polar o-ZrO<sub>2</sub> with 6.25% of the cations replaced by Ce, (111) film at -3% biaxial strain, one quasi-random Zr30Ce2O64 cell / DFT (PBEsol) (remark: not checked against measurements) / calculated VBM–CBM gap (counting any defect levels): 2.19 eV
α-Al<sub>2</sub>O<sub>3</sub>, Cl<sub>i</sub> / r²SCAN with HSE06 band edges (remark: a lower state may be missing; the guest may have taken a host atom's site; a further charge may be stable) / minimum stable charge q<sub>min</sub>: -1 e
aqueous equilibrium [Ce(H2O)8]³⁺ + C6H5O7³⁻ ⇌ [Ce(C6H5O7)(H2O)6] + 2 H2O, ligand, in any protonation state: citrate / r²SCAN-D4/SMD//B3LYP-D4 with no outer waters (remark: the same calculation in ωB97M-V/SMD missed its lab check; the method's mean absolute error on like measurements is 8.8 log units; Ce's f orbital was held fixed, which can move it by several kJ/mol) / common logarithm of the equilibrium binding constant at 25 °C: 20.9
AlH<sub>3</sub> on the mixed aluminum/scandium-terminated Al<sub>3</sub>Sc (111) surface / rev-vdW-DF2 (remark: some starts fell apart, so it may be short-lived) / ΔE<sub>ZPE</sub>,ads: 0.05 eV / Bader charge on the adsorbate (net): -0.93 e / adsorption-induced work function change at a coverage of one adsorbate per 1.16 nm²: 0.04 eV / maximum harmonic vibrational wavenumber of the adsorbate: 1897 1/cm
Ga dangling bond (backed by three N) with Si in place of the Ga near the interface of SiO2 on the polar faces of Al0.25Ga0.75N, 0.6 Å into the Al0.25Ga0.75N from interface 1, the metal face, (0001), of Al0.25Ga0.75N against SiO2 / TASK (remark: one site in one model; the same calculation in HSE06 missed its lab check) / energy of the +1/0 transition level relative to the valence-band edge of Al<sub>0.25</sub>Ga<sub>0.75</sub>N: 2.71 eV
amorphous 4:1:1 indium-gallium-zinc oxide, In atom (bonded to 5 O at 2.05 to 2.19 Å), defect-free, quenched sample 3 / HSE06 on r²SCAN geometries (remark: such values missed their lab check, which had only other elements; a learned potential made the glass) / ¹¹⁵In quadrupolar coupling constant C_Q: -195 MHz
Al-substituting Ag at the [001] symmetric tilt Σ5 (310) grain boundary in CsCl-type NiAl, one solute atom per 0.78 nm² / DFT (PBEsol) (remark: not checked against measurements) / Rice-Wang change in work of separation per solute atom, solute at its most stable site on either fracture surface (negative if embrittling): -0.33 eV
otherwise H-covered Si(111), reaction CH3* + H* → CH4(g) (recombinative desorption) at two neighbouring top atoms (Si-CH3 and Ge-H), 1.15 nm² cell / r²SCAN+rVV10 / zero-point correction to the activation barrier: -0.12 eV
an isolated pair of neutral Mn and Re atoms, lowest electronic state found, spin-unrestricted / scalar-relativistic Hartree-Fock (remark: unlike r2SCAN's) / 2M_S at R = 0.4 Å: 4 / 2M_S at R = 0.45 Å: 4 / 2M_S at R = 1.1 Å: 0.00
bare Cu(100), etch step HBr(g) → Br (on 4 Cu) + H (on 2 Cu) (HBr breaking its H-Br bond), 1.01 nm² cell / RPBE//r²SCAN+rVV10 (remark: not checked against measurements) / energy change from the separated reactants to the product: -1.08 eV
alpha-quartz SiO2 [P3221], As on Si's site next to N on O's site, charge +1, spin 1/2, about C1 symmetry, nucleus: Si with 3 O at 1.59 to 1.60 Å and 1 N at 1.76 Å, 1.76 Å from the atom with the most spin / PBEsol on HSE06 geometries / spin-up minus spin-down electron count in the atom's Voronoi cell: -0.002 electrons
4H-SiC [P63mc], interstitial Al, 4H polytype, charge +3, no free-carrier scattering, 1e20 defects/cm³ / r²SCAN + T-matrix and Boltzmann transport (remark: this method missed its lab check on dopants that give free carriers; the defect's scattering is probably a little low) / average inverse relaxation time for phonon-defect scattering at 2 THz: 0.12 ns⁻¹ / average inverse relaxation time for phonon-defect scattering at 3 THz: 0.63 ns⁻¹ / average inverse relaxation time for phonon-defect scattering at 4 THz: 2.2 ns⁻¹ / average inverse relaxation time for phonon-defect scattering at 6 THz: 18 ns⁻¹ / average inverse relaxation time for phonon-defect scattering at 8 THz: 130 ns⁻¹ / average inverse relaxation time for phonon-defect scattering at 12 THz: 200 ns⁻¹